Computed values

Q: What does DFT (r2SCAN) give for F trapped at a vacancy in Os (P63/mmc) (vacancies in equilibrium, under 1 bar each of HF and H2, if no compound forms) (remark: not checked against measurements)?
A: The log10 of the solubility in F atoms per host atom (100 °C) is -81.4, the log10 of the solubility in F atoms per host atom (400 °C) is -47.0 and the log10 of the solubility in F atoms per host atom (800 °C) is -31.0.

Task: estimate the DFT (r2SCAN) result for interstitial F (F<sub>i</sub>) in cubic CoSi<sub>2</sub> (Fm-3m) (p(HF) = p(H<sub>2</sub>) = 1 bar, assuming no compound formation) (remark: not checked against measurements).
Answer: log10 of the solubility in F atoms per host atom (100 °C) -31.0, log10 of the solubility in F atoms per host atom (400 °C) -18.6 and log10 of the solubility in F atoms per host atom (800 °C) -12.7